Computed values

A neutral Ru vacancy in RuO2 in P42/mnm, no. 136 (O-rich environment, 24 atoms per supercell) was studied in PBEsol, where its formation enthalpy equals -0.56 eV.

Hg substituting for In in zinc-blende InP in F-43m (1 in 16) was studied in PBEsol (remark: doubtful), where its ΔE_sub equals 1.27 eV.

Bi2S2Se in P2/m, no. 10 was studied in r²SCAN+D4, where its computed bandgap equals 0.58 eV.

Within HSE03, a (11-20) slab of MgMnMo2N4 in P-3m1, no. 164 (7.1 Å thick) is found to have a maximum local spin moment of 3.303 μ_B.

Within PBEsol, a (0 1 0) slab of 1T'-TaTe2 (3.6 Å thick) is found to have an average nearest-neighbor distance ⟨dNN⟩ of 2.664 Å, a slab thickness d between the centres of the outermost atoms of 2.818 Å and a separation of the closest pair of atoms of 2.664 Å.

Within SevenNet-0 (machine-learned potential), Mn2AlSb in P21, no. 4 (remark: without LO-TO splitting) is found to have a top zone-centre optical mode of 351 1/cm.

A thin (110)-oriented layer of MnFePdSi (with a thickness of about 8 Å) was studied in RPBE, where its near-Fermi-level density of states (DOS, window half-width ≈ 0.2 eV) equals 0.641 states/eV per atom, its spin polarization ratio near the Fermi energy equals 17.94 % and its maximum local spin moment equals 3.662 μ_B.

Within r²SCAN, rock-salt NbC is found to have a near-Fermi-level density of states (DOS, window half-width ≈ 0.4 eV) of 0.339 states/eV per atom.